Simulation summary

| compound | space group | method | wire-grid polarisation extinction ratio for 365 nm light [dB] | wire-grid transmittance T at λ = 365 nm [%] |
|---|---|---|---|---|
| HoFeCo | Imma | Meep, on r2SCAN | 30.1 | 67 |
| Dy2Sc | P63/mmc | Meep, on r2SCAN | 23.3 | 66 |